Simulation summary

compound, system, theory, remark, defect charge q stable over the whole Si0.75Ge0.25 bandgap [e]
O vacancy with 2 H atoms added near the interface of a HfO2/SiO2 gate stack on Si0.75Ge0.25(001) strained to Si, "1.3 Å into the amorphous SiO2 from interface 1, the upper (001) face of Si0.75Ge0.25 against SiO2", HISS, one site in one model; shallow levels aren't counted, 0.00
a Si dangling bond (backed by three O) with added NH2 near the interface of SiO2 on Si0.75Ge0.25(110) strained to Si, 4.3 Å into the amorphous SiO2 from interface 2, DFT-r2SCAN, one site in one model; shallow levels aren't counted; a lower structure may be missing, 0.00